α-Al₂O₃ in R-3c, Cu interstitial (Cuᵢ), charge +3, spin 1, about S6 symmetry, nucleus: Cu with 6 O at 1.92 Å, part of the defect and with the most spin; r2SCAN on HSE06 geometries (remark: not checked against measurements); copper-63 quadrupolar coupling constant -0.97 MHz
anatase TiO₂ in I4₁/amd, Cu-on-Ti substitution (Cu(Ti)), charge -1, spin 1, about D2d symmetry, nucleus: Cu with 6 O at 1.96 to 1.99 Å, part of the defect and with the most spin; PBEsol on HSE06 geometries (remark: not checked against measurements); copper-63 quadrupolar coupling constant 6.44 MHz